Calculated properties

| formula | space group | method | remark | result |
|---|---|---|---|---|
| TiNi3Zn2 | P4/mmm | r2SCAN | - | mean Bader atomic volume of titanium 10.0 Å³; mean Bader atomic volume of nickel 13.3 Å³; mean Bader atomic volume of zinc 11.3 Å³ |
| ScCrPoO6 | P-31c | r2SCAN | - | magnetization M 0.00 μB/atom |
| C12H16CdN2O8 | C2/m | r²SCAN+rVV10 | - | calculated lowest direct bandgap 3.80 eV |
| CsKNa2Li12Si4O16 | I4/m | r²SCAN+SOC | - | spin-splitting energy ΔE (VB) 0.00 meV; valence-band spin-splitting coefficient α 0.00 eV Å; spin-orbit-induced spin splitting in the conduction band 0.00 meV; SOC-induced spin-splitting parameter α (conduction band) 0.00 eV Å |
| SrMg2CoGa | P4/mmm | r2SCAN | - | interband part of Im ε(ω) at a photon energy of 0.5 eV 18; interband part of Im ε(ω) at a photon energy of 0.75 eV 11; interband part of Im ε(ω) at a photon energy of 1 eV 19; interband part of Im ε(ω) at a photon energy of 1.25 eV 20; interband part of Im ε(ω) at a photon energy of 1.5 eV 20; interband part of Im ε(ω) at a photon energy of 2 eV 19 |
| Fr2Sn(NH2)6 | P-3 | r2SCAN | - | mean atomic volume 12.1 Å³ per atom |
| Ca4Mn3SbO12 | P-1 | r²SCAN+U | - | relative change in magnetic moment per unit volumetric strain, (dM/M)/(dV/V) 0.52; bulk modulus −V(∂P/∂V) 176 GPa |
| SrPt2Sn2 | P21/m | r2SCAN | - | interband part of Im ε(ω) at a photon energy of 0.5 eV 51; interband part of Im ε(ω) at a photon energy of 0.75 eV 54; interband part of Im ε(ω) at a photon energy of 1 eV 39; interband part of Im ε(ω) at a photon energy of 1.25 eV 33; interband part of Im ε(ω) at a photon energy of 1.5 eV 27; interband part of Im ε(ω) at a photon energy of 2 eV 15 |
| La2AuAl2 | C2/m | r2SCAN | - | plasma energy 2.39 eV; RMS Fermi velocity 2.72 ×10⁵ m/s; λ × ρ0 25.8 ×10⁻¹⁶ Ω m²; minimum plasma frequency 2.16 eV; maximum plasma frequency 2.55 eV; electrical resistivity times electron mean free path (ρ·λ) for transport along the best axis 21.5 ×10⁻¹⁶ Ω m² |
| Ba2AgCuSe2F2 | P-4m2 | r²SCAN+SOC | - | SOC-corrected r2SCAN band gap 1.68 eV |
| BaSr2Cr2O8 | C2 | HSE06 | - | maximum absolute local magnetic moment on Cr (atomic-sphere integration) 0.78 μB |
| TaMn2 | Fd-3m | r2SCAN | - | reflectivity for light of wavelength 450 nm 58 %; reflectivity for light of wavelength 550 nm 58 %; reflectivity for light of wavelength 633 nm 57 %; reflectivity for light of wavelength 650 nm 57 % |
| MnPd4In | C2/m | r2SCAN | metallic, and in good metals electrons carry most of the heat | K/μ 3.30; speed of sound (longitudinal) 4.48 km/s; transverse sound velocity 2.08 km/s; vm 2.35 km/s; characteristic Debye temperature Θ 279 K; minimum lattice thermal conductivity κ_min 0.77 W/mK |
| YSc4Ga5 | P4/mmm | r2SCAN | - | real permittivity ε′ at 633 nm -1.1; ε″(633 nm) 26 |
| Zr2Ni3Sn2 | R3m | r2SCAN | - | Zr 4d PDOS at EF (states/eV/Zr atom) 0.52; Ni 3d PDOS at EF (states/eV/Ni atom) 0.47; Sn 5s PDOS at EF (states/eV/Sn atom) 0.008; Sn 5p PDOS at EF (states/eV/Sn atom) 0.16 |
| Sc5CoIn2 | Pbam | r2SCAN | - | NN Sc–Co separation 2.69 Å; NN Sc–In separation 2.95 Å |